Calculated properties

When triclinic Bi2MgTiO6 [P1] is calculated with r²SCAN (remark: signs depend on the cell's orientation), the d21 is 9.3 pC/N, the d22 is -7.0 pC/N, the d23 is -17.0 pC/N, the d24 is 46.7 pC/N, the d25 is 6.0 pC/N and the d26 is -43.4 pC/N.
We ran r²SCAN on AgZnAsS3 [Cc] (remark: signs depend on the cell's orientation) and found that its d31 is -1.0 pC/N, its d32 is 2.3 pC/N, its d33 is 6.0 pC/N and its d35 is 4.8 pC/N.
We ran r2SCAN+U and HSE06 on rhombohedral Sr6Mn5O15 [R32] (remark: signs depend on the cell's orientation) and found that its d11 is -1.6 pC/N and its d14 is -1.9 pC/N.
When tetragonal Zn2OS [I-42d] is calculated with r²SCAN (remark: signs depend on the cell's orientation), the d14 is -7.0 pC/N and the d36 is -7.8 pC/N.
We ran r²SCAN on orthorhombic Sr2ScAlO5 [Ima2] (remark: signs depend on the cell's orientation) and found that its d15 is -8.5 pC/N, its d24 is -2.3 pC/N, its d31 is -4.0 pC/N, its d32 is -1.6 pC/N and its d33 is 1.0 pC/N.
We ran r2SCAN+U and HSE06 on tetragonal CrSnSbO6 [P4_2nm] (remark: signs depend on the cell's orientation) and found that its d15 is -0.3 pC/N, its d31 is -0.1 pC/N and its d33 is 0.2 pC/N.
When tetragonal AgMg2GaS4 [I-42m] is calculated with r²SCAN (remark: signs depend on the cell's orientation), the d14 is -8.9 pC/N and the d36 is -6.9 pC/N.
We ran r²SCAN on P2Te2O9 [Cc] (remark: signs depend on the cell's orientation) and found that its d11 is -0.7 pC/N, its d12 is 1.7 pC/N, its d13 is 3.0 pC/N, its d15 is 0.8 pC/N, its d24 is -1.7 pC/N and its d26 is -1.9 pC/N.
We ran r²SCAN on LiP5 [Pna21] (remark: signs depend on the cell's orientation) and found that its d15 is 1.1 pC/N, its d24 is 23.9 pC/N, its d31 is -2.8 pC/N, its d32 is 1.2 pC/N and its d33 is -3.3 pC/N.
When Ag7PS6 [P213] is calculated with r²SCAN (remark: signs depend on the cell's orientation), the d14 is 18.7 pC/N.
We ran r2SCAN+rVV10 and r2SCAN on BaAg2SnTeS3 [P1] (remark: signs depend on the cell's orientation) and found that its d31 is 7.5 pC/N, its d32 is -8.5 pC/N, its d33 is 13.7 pC/N, its d34 is -4.7 pC/N, its d35 is 23.7 pC/N and its d36 is 38.3 pC/N.
When orthorhombic NaLa(CO3)2 [Pmc2_1] is calculated with r²SCAN (remark: signs depend on the cell's orientation), the d15 is -3.0 pC/N, the d24 is 0.8 pC/N, the d31 is -1.5 pC/N, the d32 is 0.3 pC/N and the d33 is 1.5 pC/N.
We ran r²SCAN on monoclinic Ta12MoO33 [C2] (remark: signs depend on the cell's orientation) and found that its d14 is -0.5 pC/N, its d16 is -0.2 pC/N, its d21 is -0.2 pC/N, its d22 is 0.0 pC/N, its d23 is 0.2 pC/N and its d25 is -0.1 pC/N.
We ran r2SCAN+U+rVV10 and HSE06 on triclinic C2H14Mn2N2O10P2 [P1] (remark: signs depend on the cell's orientation) and found that its d21 is 0.6 pC/N, its d22 is -2.1 pC/N, its d23 is 1.0 pC/N, its d24 is 2.9 pC/N, its d25 is 1.4 pC/N and its d26 is -7.0 pC/N.
When triclinic ZnCrSF5 [P1] is calculated with r2SCAN+U and HSE06 (remark: signs depend on the cell's orientation), the d21 is 1.4 pC/N, the d22 is -0.1 pC/N, the d23 is -1.2 pC/N, the d24 is 2.9 pC/N, the d25 is -2.7 pC/N and the d26 is -5.9 pC/N.
When triclinic ordered Hf0.875Zr0.125O2 [P1] is calculated with r²SCAN (remark: signs depend on the cell's orientation), the d11 is 1.4 pC/N, the d12 is -4.0 pC/N, the d13 is -2.4 pC/N, the d14 is 0.1 pC/N, the d15 is -0.2 pC/N and the d16 is -0.1 pC/N.
We ran r²SCAN on monoclinic Sr6Y2Al4O15 [C2] (remark: signs depend on the cell's orientation) and found that its d34 is 1.4 pC/N and its d36 is 1.7 pC/N.
We ran r2SCAN+rVV10 and r2SCAN on monoclinic C4H4Li2O6 [Cc] (remark: signs depend on the cell's orientation) and found that its d11 is 4.7 pC/N, its d12 is 1.0 pC/N, its d13 is -1.5 pC/N, its d15 is -2.3 pC/N, its d24 is -4.0 pC/N and its d26 is 5.2 pC/N.
When tetragonal ZnGaAlSe4 [I-4] is calculated with r²SCAN (remark: signs depend on the cell's orientation), the d14 is 1.8 pC/N, the d15 is 0.3 pC/N, the d31 is 0.0 pC/N and the d36 is 2.6 pC/N.
When Ag2WSe4 [I-42m] is calculated with r2SCAN+rVV10 and r2SCAN (remark: signs depend on the cell's orientation), the d14 is -4.4 pC/N and the d36 is -0.3 pC/N.
We ran r²SCAN on triclinic In4Sn3O12 [P1] (remark: signs depend on the cell's orientation) and found that its d31 is 2.6 pC/N, its d32 is 0.0 pC/N, its d33 is -5.1 pC/N, its d34 is 8.4 pC/N, its d35 is 2.5 pC/N and its d36 is -0.3 pC/N.
When CuAu2PS4 [P1] is calculated with r²SCAN (remark: signs depend on the cell's orientation), the d11 is 1.0 pC/N, the d12 is 0.4 pC/N, the d13 is -6.8 pC/N, the d14 is -4.9 pC/N, the d15 is -5.6 pC/N and the d16 is 14.6 pC/N.
We ran r²SCAN on tetragonal Ag2BeGeS4 [I-4] (remark: signs depend on the cell's orientation) and found that its d14 is 14.2 pC/N, its d15 is -0.7 pC/N, its d31 is 0.8 pC/N and its d36 is 1.2 pC/N.
We ran r2SCAN and HSE06 on trigonal BaRuSbO6 [P312] (remark: signs depend on the cell's orientation) and found that its d14 is -3.8 pC/N and its d22 is -4.3 pC/N.